First-principles data

amorphous In-Ga-Zn oxide (In:Ga:Zn = 4:2:3), O atom (bonded to 3 In; 2.77 Å from the defect) at an O vacancy holding two H (charge +2; as one H on metal and a hydroxyl; the missing O was bonded to 3 In; nearest metals In at 2.1 Å, In at 2.5 Å, Zn at 2.8 Å, In at 2.9 Å and Zn at 3.4 Å) | r2SCAN (remark: such values missed their lab check; a learned potential made the glass) | ¹⁷O quadrupole coupling C_Q (eQV_zz/h) 5.66 MHz | quadrupolar asymmetry parameter η_Q 0.73